Relaxed structures from a DFT study of interstitial C near the interface of nitrided SiO2 on the polar faces of 4H-SiC

They can include metastable forms and reference structures, such as a clean host or a free molecule. Learned potentials proposed many of the starting structures, and made any amorphous part.

A periodic cell (C84H3N13O62Si122, charge -1, net moment 1 μB), relaxed in r2SCAN:
284
Lattice="11.0972 0 0 -0.4268 11.089 0 -0.4669 -0.38 26.8402" pbc="T T T"
C 7.963 0.691 0.528
C 2.008 2.051 0.695
C 6.319 6.504 0.745
C 3.269 7.277 0.677
C 0.189 7.938 0.665
C 10.11 2.931 0.778
C 1.197 5.05 0.836
N 5.384 9.552 0.845
N 4.986 1.367 0.903
N 4.176 4.272 0.95
N 8.347 8.772 0.863
N 2.43 10.239 0.915
N 10.521 10.96 0.87
N 7.074 3.596 0.957
N 9.225 5.812 0.982
Si 7.079 9.993 1.244
Si 1.556 0.314 1.34
Si 9.707 1.124 1.291
Si 6.66 1.891 1.344
Si 5.007 7.841 1.274
Si 1.976 8.539 1.312
Si 10.019 9.277 1.272
Si 4.119 10.746 1.345
Si 3.74 2.578 1.35
Si 0.746 3.327 1.407
Si 8.755 4.125 1.422
Si 5.822 4.764 1.427
Si 2.927 5.501 1.408
Si -0.182 6.237 1.444
Si 8.025 7.064 1.394
C 1.556 0.369 3.22
C 9.656 1.123 3.183
C 6.689 1.844 3.232
C 3.695 2.579 3.241
C 4.974 7.761 3.184
C 1.973 8.48 3.198
C 10.093 9.223 3.175
C 7.103 10.017 3.17
C 4.124 10.722 3.225
C 0.728 3.328 3.265
C 8.811 4.075 3.285
C 5.835 4.816 3.29
C 2.867 5.547 3.269
C -0.145 6.27 3.286
C 7.955 7.043 3.264
Si 3.691 8.998 3.847
Si 0.689 9.72 3.826
Si 8.812 10.478 3.829
Si 6.253 0.129 3.876
Si 3.272 0.856 3.872
Si 0.269 1.602 3.85
Si 8.387 2.34 3.884
Si 5.407 3.077 3.894
Si 2.435 3.815 3.902
Si 10.528 4.548 3.914
Si 7.537 5.314 3.916
Si 4.563 6.052 3.897
Si 1.566 6.761 3.874
Si 9.668 7.52 3.887
Si 6.679 8.287 3.854
C 0.262 1.61 5.721
C 1.559 6.752 5.743
C 3.684 8.997 5.748
C 0.68 9.711 5.697
C 8.806 10.472 5.728
C 6.247 0.127 5.78
C 3.271 0.858 5.76
C 8.394 2.335 5.774
C 5.414 3.081 5.781
C 2.433 3.819 5.784
C 10.533 4.551 5.79
C 7.538 5.308 5.795
C 4.561 6.057 5.785
C 9.662 7.511 5.766
C 6.673 8.273 5.762
Si 1.53 0.355 6.282
Si 1.958 8.482 6.326
Si 9.676 1.091 6.399
Si 6.693 1.85 6.419
Si 3.709 2.585 6.406
Si 0.722 3.311 6.403
Si 8.82 4.067 6.405
Si 5.832 4.813 6.417
Si 2.851 5.557 6.4
Si -0.15 6.287 6.41
Si 7.957 7.035 6.412
Si 4.968 7.785 6.413
Si 10.073 9.236 6.38
Si 7.107 9.992 6.406
Si 4.107 10.714 6.426
C 1.469 0.276 8.092
C 1.875 8.489 8.151
C 10.003 9.205 8.243
C 9.683 1.071 8.28
C 6.72 1.876 8.311
C 3.738 2.605 8.284
C 0.751 3.279 8.284
C 8.825 4.072 8.278
C 5.83 4.816 8.308
C 2.85 5.593 8.281
C -0.166 6.287 8.286
C 7.945 7.019 8.307
C 4.972 7.794 8.312
C 7.117 9.991 8.305
C 4.235 10.751 8.322
C 1.396 9.869 8.733
Si 7.996 0.627 8.932
Si 2.079 1.952 8.892
Si 10.1 2.801 8.857
Si 7.135 3.595 8.931
Si 4.119 4.339 8.935
Si 1.142 5.079 8.874
Si 9.258 5.791 8.919
Si 6.244 6.542 8.938
Si 3.233 7.351 8.92
Si 0.254 8.084 8.921
Si 8.37 8.749 8.921
Si -0.514 10.858 8.918
Si 5.026 1.396 8.954
Si 5.439 9.503 8.964
Si 2.733 10.704 9.396
C 10.1 2.84 10.716
C 1.172 5.109 10.744
C -0.065 -0.097 10.848
C 8.013 0.638 10.844
C 2.049 2.066 10.771
C 7.153 3.61 10.836
C 9.282 5.811 10.831
C 6.278 6.553 10.841
C 3.282 7.305 10.85
C 8.434 8.781 10.833
C 5.033 1.383 10.876
C 4.148 4.34 10.855
C 0.313 8.037 10.855
C 5.449 9.501 10.886
Si 0.743 3.339 11.152
C 2.559 10.287 11.173
Si 9.744 1.145 11.433
Si 8.885 4.074 11.432
Si 8.002 7.054 11.433
Si 6.74 1.888 11.464
Si 3.717 2.608 11.475
Si 5.871 4.83 11.474
Si 2.848 5.562 11.472
Si -0.103 6.295 11.471
Si 4.995 7.766 11.495
Si 2.013 8.523 11.527
Si 10.149 9.286 11.474
Si 7.159 10.006 11.474
Si 1.616 0.414 11.596
Si 4.253 10.76 11.629
C 0.754 3.335 12.885
C 9.757 1.184 13.347
C 6.724 1.896 13.345
C 8.017 7.067 13.306
C 3.711 2.62 13.399
C 8.924 4.066 13.361
C 5.919 4.841 13.396
C 2.841 5.519 13.425
C -0.109 6.266 13.444
C 4.988 7.733 13.427
C 1.992 8.49 13.423
C 10.143 9.32 13.403
C 7.153 10.02 13.376
C 4.218 10.733 13.493
C 1.611 0.437 13.582
Si 0.378 1.862 13.936
Si 8.447 2.378 13.941
Si 2.232 3.754 13.895
Si -0.353 4.403 13.899
Si 7.679 5.341 13.924
Si 6.324 0.177 14.023
Si 5.452 3.14 14.003
Si 9.698 7.591 13.96
Si 6.723 8.271 13.981
Si 3.716 8.988 13.98
Si 8.847 10.568 13.964
Si 3.37 0.906 14.075
Si 4.567 5.974 14.052
Si 1.582 6.738 14.097
Si 0.74 9.75 14.111
C 0.751 3.34 15.209
O 7.953 5.461 15.547
H 6.727 8.252 15.464
O 8.456 2.227 15.589
O 3.515 8.916 15.606
O 8.616 10.768 15.609
O 3.686 1.003 15.703
O 4.559 5.694 15.701
N 9.524 7.777 15.681
N 6.378 0.446 15.763
N 5.417 3.127 15.771
N 1.637 6.781 15.886
N 0.756 9.424 15.863
Si 8.003 0.794 16.231
Si 5.119 1.495 16.335
H 0.736 3.326 16.299
Si 2.147 8.418 16.32
Si 8.993 6.324 16.435
Si 5.019 4.513 16.734
O 10.354 5.441 16.728
Si -0.61 8.77 16.721
Si 0.612 6.248 17.192
O 6.122 5.187 17.729
O 8.014 0.909 17.814
O 3.916 3.945 17.831
O 8.233 6.782 17.761
O 0.033 7.676 17.754
O 2.603 8.39 17.852
O 9.757 9.679 17.852
O 4.97 1.559 17.956
Si 6.882 6.364 18.524
O 1.163 5.647 18.622
O 5.966 7.694 18.682
O 0.3 0.645 18.829
Si 4.017 2.615 18.765
O 2.546 1.981 18.978
Si 10.023 10.469 19.229
Si 7.656 0.403 19.295
O 6.059 10.358 19.315
Si 2.486 8.847 19.378
O 2.088 10.414 19.382
Si 1.741 0.735 19.573
Si 5.558 8.856 19.734
O 9.028 -0.233 19.832
O 7.435 5.822 19.937
Si 0.687 6.376 20.03
O 3.97 8.796 20.009
O 10.143 6.23 20.125
O 1.454 7.828 20.122
O 7.42 1.743 20.163
O 4.631 2.863 20.232
O -0.359 9.796 20.559
Si 8.803 5.538 20.756
O 8.926 3.909 20.884
O 6.261 8.456 21.127
O 1.422 0.86 21.173
Si 7.926 2.719 21.364
O 1.187 5.632 21.387
Si 5.127 2.629 21.747
Si 0.214 10.665 21.827
O 6.553 3.382 21.936
O 5.42 1.075 22.131
O 8.562 6.166 22.215
O 7.578 10.445 22.172
O 8.673 1.845 22.509
Si 6.599 9.213 22.498
O 10.524 0.029 22.768
O 3.977 3.118 22.756
O 1.266 9.893 22.788
Si 8.974 0.331 23.01
Si 1.279 5.776 22.989
O 5.279 9.803 23.213
O 2.325 6.926 23.428
Si 5.266 0.235 23.508
O 1.821 4.372 23.549
Si 7.713 6.62 23.49
O 7.318 8.175 23.461
O 6.384 5.709 23.649
O -0.12 6.117 23.711
O 3.707 0.229 23.854
Si 3.173 3.658 24.038
Si 2.03 10.355 24.149
O 8.627 0.007 24.575
O 6.137 0.853 24.744
O 4.576 7.315 24.659
O 4.19 4.678 24.772
Si 5.284 5.862 24.816
O 8.62 6.534 24.802
Si 2.98 7.521 24.773
O 2.572 9.058 24.919
O 1.489 0.128 25.101
O 2.632 2.525 25.055
Si 10.11 6.041 25.079
O -0.073 2.152 25.186
O 8.247 2.361 25.33
O 9.959 4.457 25.43
Si 7.587 0.856 25.507
Si 1.403 1.647 25.668
Si 9.713 2.902 25.806
O 2.522 6.69 26.094
O -0.296 7.135 26.092
O 6.115 5.868 26.191
H 0.78 4.677 26.586

A periodic cell (C84H3N13O62Si122), relaxed in r2SCAN:
284
Lattice="11.0972 0 0 -0.4268 11.089 0 -0.4669 -0.38 26.8402" pbc="T T T"
C 8.007 0.707 0.539
C 2.046 2.063 0.704
C 6.371 6.513 0.729
C 3.309 7.29 0.671
C 0.229 7.953 0.675
C 10.15 2.943 0.789
C 1.238 5.06 0.848
N 5.434 9.571 0.842
N 5.033 1.392 0.893
N 8.4 8.79 0.881
N 2.472 10.257 0.921
N 10.564 10.975 0.891
N 7.122 3.612 0.963
N 4.221 4.288 0.953
N 9.274 5.825 0.992
Si 5.061 7.849 1.238
Si 7.128 10.012 1.245
Si 1.598 0.329 1.349
Si 9.749 1.139 1.303
Si 6.705 1.909 1.341
Si 3.783 2.594 1.343
Si 2.018 8.557 1.31
Si 10.07 9.293 1.291
Si 4.167 10.773 1.325
Si 0.783 3.336 1.416
Si 8.801 4.139 1.426
Si 5.869 4.78 1.423
Si 2.971 5.514 1.403
Si -0.137 6.252 1.449
Si 8.076 7.077 1.392
C 5.038 7.761 3.147
C 1.598 0.385 3.239
C 9.702 1.136 3.209
C 6.733 1.862 3.233
C 3.737 2.593 3.241
C 2.027 8.501 3.209
C 10.152 9.243 3.209
C 7.155 10.031 3.178
C 4.174 10.755 3.201
C 0.763 3.34 3.283
C 8.856 4.092 3.295
C 5.882 4.828 3.291
C 2.911 5.557 3.269
C -0.098 6.291 3.298
C 8.013 7.057 3.269
Si 6.732 8.296 3.842
Si 3.782 9.019 3.775
Si 8.863 10.489 3.849
Si 6.301 0.146 3.864
Si 3.31 0.871 3.869
Si 0.316 1.612 3.877
Si 8.428 2.358 3.886
Si 5.447 3.091 3.889
Si 2.474 3.823 3.897
Si 10.57 4.571 3.922
Si 7.581 5.331 3.916
Si 4.608 6.062 3.883
Si 1.617 6.772 3.865
Si 9.72 7.542 3.903
Si 0.749 9.748 3.862
C 3.838 9.025 5.635
C 1.623 6.77 5.748
C 6.298 0.145 5.771
C 3.308 0.871 5.767
C 0.305 1.618 5.767
C 8.428 2.358 5.781
C 5.446 3.092 5.781
C 2.462 3.817 5.779
C 10.57 4.594 5.808
C 7.577 5.327 5.8
C 4.6 6.057 5.779
C 9.721 7.543 5.795
C 6.737 8.277 5.755
C 0.779 9.738 5.78
C 8.866 10.476 5.764
Si 2.162 8.518 6.186
Si 1.594 0.396 6.392
Si 9.699 1.114 6.396
Si 6.722 1.863 6.41
Si 3.742 2.59 6.403
Si 0.743 3.347 6.407
Si 8.852 4.092 6.407
Si 5.871 4.819 6.416
Si 2.898 5.532 6.401
Si -0.089 6.335 6.427
Si 8.011 7.05 6.418
Si 5.04 7.777 6.383
Si 10.156 9.251 6.436
Si 7.143 9.997 6.402
Si 4.159 10.729 6.384
C 2.389 8.167 7.929
C 1.519 0.507 8.263
C 9.666 1.114 8.28
C 6.698 1.857 8.303
C 3.738 2.564 8.286
C 0.71 3.384 8.291
C 8.829 4.093 8.282
C 5.859 4.803 8.308
C 2.903 5.409 8.286
C -0.109 6.35 8.324
C 8.002 7.042 8.317
C 5.042 7.742 8.288
C 10.07 9.278 8.339
C 7.083 9.994 8.301
C 4.089 10.709 8.297
C 1.656 8.857 8.835
Si 7.966 0.625 8.938
Si 4.993 1.344 8.934
Si 2.006 2.159 8.891
Si 10.082 2.844 8.877
Si 7.134 3.583 8.939
Si 1.16 5.104 8.916
Si 9.277 5.8 8.95
Si 6.304 6.523 8.944
Si 3.399 7.055 8.92
Si 5.37 9.476 8.949
Si -0.143 -0.081 8.951
Si 4.17 4.251 8.954
Si 8.364 8.785 8.955
Si 2.342 10.489 9.023
Si 0.116 8.022 9.174
C 10.065 2.835 10.729
C 7.962 0.629 10.84
C 4.974 1.36 10.837
C 2.017 2.093 10.759
C 7.119 3.589 10.837
C 1.135 5.116 10.781
C 6.256 6.538 10.841
C 3.253 7.241 10.82
C -0.135 -0.099 10.866
C 4.136 4.313 10.864
C 9.24 5.788 10.855
C 8.364 8.784 10.853
C 5.37 9.481 10.852
C 2.396 10.296 10.922
C 0.143 7.987 11.028
Si 0.704 3.345 11.181
Si 1.929 8.497 11.414
Si 1.551 0.426 11.546
Si 9.681 1.144 11.457
Si 6.677 1.869 11.453
Si 3.684 2.595 11.476
Si 8.839 4.055 11.457
Si 5.848 4.815 11.489
Si 2.824 5.529 11.502
Si 7.963 7.046 11.456
Si 4.952 7.742 11.486
Si 7.076 10 11.471
Si 4.118 10.735 11.493
Si -0.175 6.249 11.573
Si 10.047 9.294 11.552
C 0.701 3.328 12.908
C 6.655 1.882 13.325
C 7.973 7.059 13.322
C 1.943 8.483 13.35
C 9.693 1.173 13.36
C 3.663 2.607 13.387
C 8.874 4.048 13.379
C 5.882 4.831 13.405
C 2.803 5.498 13.441
C 4.938 7.718 13.409
C 10.068 9.33 13.445
C 7.076 10.012 13.362
C 4.113 10.714 13.378
C 1.559 0.424 13.525
C -0.162 6.232 13.506
Si 0.327 1.837 13.934
Si 8.374 2.361 13.946
Si 2.187 3.732 13.912
Si 7.639 5.331 13.946
Si 3.65 8.978 13.925
Si 6.226 0.161 13.973
Si 3.306 0.888 14.031
Si 5.396 3.128 14.004
Si -0.403 4.373 13.951
Si 9.648 7.586 13.991
Si 6.664 8.263 13.981
Si 8.767 10.562 13.986
Si 4.528 5.964 14.064
Si 1.547 6.736 14.092
Si 0.696 9.74 14.082
C 0.711 3.289 15.231
H 6.663 8.248 15.463
O 8.354 2.204 15.588
O 7.935 5.455 15.562
O 3.472 8.935 15.553
O 8.512 10.75 15.618
N 6.27 0.418 15.716
O 3.608 0.975 15.658
O 4.538 5.691 15.709
N 9.48 7.78 15.702
N 5.348 3.111 15.766
N 0.727 9.424 15.833
N 1.625 6.797 15.876
Si 7.888 0.77 16.223
Si 5.028 1.473 16.314
H 0.702 3.258 16.32
Si 2.126 8.438 16.307
Si 8.972 6.32 16.457
Si 4.993 4.506 16.745
O 10.346 5.446 16.721
Si -0.631 8.777 16.718
Si 0.604 6.257 17.188
O 6.109 5.174 17.729
O 0.025 7.686 17.742
O 7.889 0.887 17.801
O 3.897 3.945 17.847
O 8.215 6.767 17.783
O 2.592 8.434 17.833
O 9.756 9.697 17.843
O 4.887 1.528 17.931
Si 6.862 6.344 18.546
O 1.163 5.657 18.611
O 5.947 7.673 18.712
O 0.28 0.659 18.84
Si 3.987 2.607 18.773
O 2.507 2.007 19
Si 10.008 10.479 19.23
Si 7.613 0.39 19.302
Si 2.465 8.861 19.371
O 6.024 10.341 19.35
O 2.074 10.431 19.389
Si 1.718 0.749 19.587
O 9.002 -0.232 19.804
Si 5.53 8.836 19.762
O 7.425 5.799 19.953
Si 0.682 6.377 20.025
O 3.94 8.78 20.015
O 10.141 6.213 20.113
O 1.427 7.84 20.1
O 7.405 1.737 20.165
O 4.638 2.828 20.226
O -0.38 9.808 20.565
Si 8.806 5.521 20.755
O 8.932 3.894 20.88
O 1.409 0.866 21.188
O 6.223 8.441 21.162
Si 7.925 2.712 21.361
O 1.196 5.649 21.385
Si 5.136 2.619 21.746
Si 0.21 10.666 21.836
O 6.555 3.385 21.931
O 5.439 1.072 22.151
O 8.587 6.155 22.216
O 7.589 10.43 22.162
O 8.668 1.835 22.508
Si 6.606 9.207 22.515
O 3.985 3.118 22.749
O 10.527 0.023 22.787
O 1.272 9.898 22.793
Si 8.974 0.322 23.006
Si 1.305 5.785 22.987
O 5.311 9.81 23.263
O 2.371 6.92 23.424
Si 5.285 0.243 23.534
O 1.837 4.377 23.549
Si 7.739 6.617 23.489
O 7.349 8.172 23.465
O 6.404 5.713 23.644
O -0.084 6.141 23.724
O 3.723 0.231 23.867
Si 3.191 3.664 24.034
Si 2.045 10.355 24.15
O 8.625 0.005 24.572
O 4.606 7.316 24.705
O 6.147 0.878 24.773
O 4.211 4.681 24.771
Si 5.314 5.857 24.817
O 8.644 6.527 24.805
Si 3.007 7.521 24.774
O 2.589 9.056 24.92
O 1.513 0.127 25.118
O 2.658 2.534 25.062
Si 10.139 6.053 25.083
O -0.043 2.154 25.196
O 8.283 2.369 25.34
O 10.003 4.468 25.445
Si 7.609 0.87 25.508
Si 1.434 1.65 25.67
Si 9.748 2.912 25.809
O 2.527 6.698 26.098
O -0.279 7.152 26.105
O 6.166 5.84 26.185
H 0.811 4.682 26.598

A periodic cell (C84H3N13O62Si122), relaxed in r2SCAN:
284
Lattice="11.0972 0 0 -0.4268 11.089 0 -0.4669 -0.38 26.8402" pbc="T T T"
C 7.976 0.68 0.535
C 2.022 2.027 0.693
C 6.327 6.491 0.742
C 3.275 7.265 0.689
C 0.197 7.925 0.676
C 10.12 2.914 0.775
C 1.207 5.033 0.843
N 4.992 1.347 0.913
N 7.071 3.579 0.94
N 8.364 8.765 0.874
N 5.396 9.543 0.861
N 2.439 10.22 0.937
N 10.535 10.949 0.883
N 4.179 4.258 0.961
N 9.236 5.801 0.985
Si 7.094 9.987 1.246
Si 9.72 1.111 1.296
Si 6.665 1.876 1.337
Si 5.015 7.831 1.273
Si 1.982 8.524 1.33
Si 10.036 9.268 1.281
Si 1.568 0.296 1.351
Si 3.747 2.56 1.35
Si 0.763 3.299 1.391
Si 8.753 4.108 1.394
Si 5.827 4.751 1.419
Si 2.934 5.49 1.415
Si -0.17 6.224 1.446
Si 8.034 7.054 1.383
Si 4.128 10.73 1.358
C 1.571 0.346 3.244
C 9.677 1.107 3.204
C 6.695 1.83 3.229
C 3.706 2.563 3.249
C 0.754 3.29 3.246
C 4.978 7.753 3.189
C 1.977 8.467 3.23
C 10.117 9.219 3.193
C 7.121 10.009 3.178
C 4.13 10.705 3.247
C 8.8 4.053 3.251
C 5.845 4.804 3.287
C 2.875 5.538 3.283
C -0.135 6.25 3.3
C 7.958 7.036 3.254
Si 10.527 4.484 3.832
Si 6.682 8.281 3.848
Si 8.831 10.462 3.845
Si 6.265 0.116 3.872
Si 3.278 0.844 3.888
Si 0.296 1.575 3.873
Si 8.392 2.322 3.871
Si 5.418 3.067 3.889
Si 2.449 3.802 3.896
Si 7.547 5.306 3.899
Si 4.578 6.043 3.894
Si 1.583 6.753 3.9
Si 9.664 7.522 3.865
Si 3.692 8.98 3.866
Si 0.71 9.709 3.874
C 10.516 4.432 5.664
C 9.655 7.517 5.742
C 6.263 0.116 5.776
C 3.284 0.853 5.785
C 0.303 1.576 5.77
C 8.394 2.313 5.766
C 5.429 3.078 5.781
C 2.45 3.813 5.782
C 7.555 5.309 5.785
C 4.582 6.052 5.78
C 1.556 6.737 5.811
C 6.671 8.278 5.755
C 3.679 8.978 5.779
C 0.715 9.708 5.779
C 8.839 10.451 5.763
Si -0.207 6.156 6.179
Si 1.578 0.346 6.401
Si 9.69 1.092 6.389
Si 6.695 1.837 6.409
Si 3.728 2.582 6.407
Si 0.739 3.309 6.378
Si 8.817 4.043 6.373
Si 5.854 4.811 6.415
Si 2.891 5.537 6.412
Si 7.944 7.048 6.403
Si 4.975 7.777 6.416
Si 1.971 8.48 6.448
Si 10.12 9.213 6.426
Si 7.123 9.988 6.405
Si 4.13 10.709 6.412
C 10.443 6.138 7.9
C 1.587 0.373 8.288
C 9.702 1.129 8.274
C 6.703 1.855 8.302
C 3.75 2.599 8.29
C 0.766 3.379 8.271
C 8.793 4.058 8.257
C 5.889 4.818 8.307
C 3.04 5.546 8.286
C 7.833 7.11 8.302
C 4.957 7.808 8.312
C 10.123 9.245 8.343
C 7.131 10.014 8.305
C 4.152 10.741 8.312
C 2.025 8.562 8.354
C 0.381 6.48 8.695
Si -0.12 -0.086 8.948
Si 7.995 0.646 8.936
Si 5.007 1.368 8.944
Si 2.047 2.09 8.886
Si 10.113 2.882 8.866
Si 7.13 3.573 8.932
Si 1.415 5.056 8.928
Si 9.007 5.826 8.898
Si 4.225 4.309 8.951
Si 6.2 6.574 8.952
Si 3.29 7.301 8.973
Si 8.396 8.789 8.96
Si 5.425 9.512 8.954
Si 2.458 10.272 8.972
Si 0.363 8.191 9.169
C 10.104 2.876 10.717
C 8 0.661 10.838
C 5.009 1.388 10.843
C 2.058 2.092 10.752
C 7.155 3.619 10.831
C 1.221 5.106 10.786
C 9.265 5.849 10.792
C -0.103 -0.054 10.859
C 4.176 4.343 10.866
C 6.269 6.571 10.852
C 3.28 7.299 10.891
C 8.425 8.813 10.859
C 5.424 9.509 10.861
C 2.446 10.268 10.89
C 0.305 8.142 11.017
Si 0.749 3.351 11.173
Si 9.717 1.186 11.45
Si 8.881 4.104 11.431
Si -0.098 6.327 11.435
Si 7.991 7.083 11.449
Si 1.601 0.425 11.521
Si 6.714 1.899 11.453
Si 3.72 2.621 11.473
Si 5.883 4.843 11.493
Si 2.88 5.561 11.523
Si 4.991 7.78 11.517
Si 7.128 10.03 11.474
Si 4.159 10.756 11.486
Si 2.019 8.552 11.565
Si 10.115 9.351 11.553
C 0.748 3.348 12.896
C 6.697 1.915 13.322
C 8.011 7.087 13.315
C 9.733 1.208 13.353
C 3.7 2.635 13.384
C 8.916 4.087 13.354
C 5.92 4.859 13.409
C -0.113 6.283 13.431
C 4.984 7.754 13.443
C 2 8.522 13.435
C 10.111 9.361 13.447
C 7.121 10.043 13.364
C 4.152 10.742 13.379
C 1.601 0.446 13.517
C 2.847 5.528 13.455
Si 0.366 1.868 13.926
Si 8.417 2.398 13.937
Si 2.226 3.761 13.911
Si -0.359 4.419 13.904
Si 7.677 5.36 13.936
Si 6.268 0.194 13.967
Si 3.344 0.916 14.027
Si 5.433 3.155 14.004
Si 9.693 7.609 13.972
Si 6.716 8.295 13.993
Si 3.711 9.016 13.982
Si 8.808 10.596 13.984
Si 4.571 5.992 14.08
Si 1.58 6.759 14.1
Si 0.731 9.777 14.113
C 0.746 3.333 15.215
H 6.736 8.287 15.474
O 8.39 2.242 15.58
O 7.968 5.471 15.552
O 3.521 8.976 15.608
O 8.556 10.791 15.615
N 6.308 0.447 15.71
O 3.64 0.996 15.654
O 4.571 5.712 15.722
N 9.525 7.79 15.688
N 5.378 3.13 15.766
N 1.643 6.82 15.881
N 0.755 9.455 15.86
Si 7.925 0.808 16.218
Si 5.06 1.493 16.312
H 0.729 3.313 16.304
Si 2.155 8.459 16.322
Si 9.004 6.336 16.448
O 10.374 5.46 16.72
Si -0.609 8.791 16.723
Si 5.019 4.517 16.751
Si 0.625 6.276 17.196
O 6.14 5.176 17.731
O 7.913 0.92 17.797
O 3.918 3.954 17.846
O 8.239 6.785 17.77
O 0.038 7.7 17.752
O 9.75 9.701 17.84
O 4.915 1.542 17.93
O 2.6 8.42 17.854
Si 6.888 6.359 18.535
O 1.176 5.669 18.62
O 5.965 7.684 18.692
O 0.303 0.653 18.825
Si 4.004 2.614 18.771
O 2.528 2.003 18.996
Si 10.016 10.487 19.222
Si 7.626 0.409 19.294
O 6.047 10.348 19.334
Si 2.482 8.86 19.389
O 2.093 10.429 19.401
Si 1.735 0.747 19.585
Si 5.552 8.843 19.748
O 9.019 -0.2 19.802
O 7.444 5.815 19.945
Si 0.693 6.381 20.037
O 3.965 8.785 20.018
O 10.151 6.221 20.127
O 1.446 7.84 20.124
O 7.402 1.748 20.166
O 4.645 2.841 20.228
O -0.378 9.807 20.554
Si 8.812 5.528 20.762
O 8.93 3.9 20.888
O 6.253 8.438 21.141
O 1.408 0.865 21.183
Si 7.924 2.716 21.367
O 1.198 5.636 21.391
Si 5.134 2.621 21.75
Si 0.207 10.662 21.827
O 6.554 3.383 21.943
O 5.431 1.071 22.144
O 8.574 6.156 22.222
O 7.591 10.427 22.157
O 8.668 1.832 22.509
Si 6.608 9.202 22.503
O 10.526 0.02 22.782
O 3.977 3.112 22.75
O 1.266 9.883 22.779
Si 8.973 0.318 23.004
Si 1.288 5.767 22.994
O 5.298 9.799 23.231
O 2.341 6.907 23.44
Si 5.271 0.228 23.518
Si 7.721 6.613 23.494
O 7.333 8.168 23.468
O 1.819 4.358 23.554
O 6.386 5.708 23.651
O -0.109 6.114 23.721
O 3.71 0.214 23.853
Si 3.176 3.649 24.035
Si 2.033 10.339 24.139
O 8.618 -0.007 24.569
O 4.582 7.309 24.692
O 6.13 0.85 24.765
O 4.19 4.67 24.774
Si 5.288 5.852 24.817
O 8.625 6.518 24.811
Si 2.984 7.511 24.785
O 2.57 9.047 24.922
O 1.494 0.108 25.101
O 2.645 2.513 25.059
Si 10.116 6.031 25.083
O -0.058 2.138 25.188
O 8.257 2.35 25.332
O 9.973 4.446 25.441
Si 7.59 0.847 25.503
Si 1.418 1.627 25.66
Si 9.726 2.887 25.798
O 2.514 6.687 26.112
O -0.292 7.123 26.106
O 6.124 5.845 26.193
H 0.792 4.669 26.594
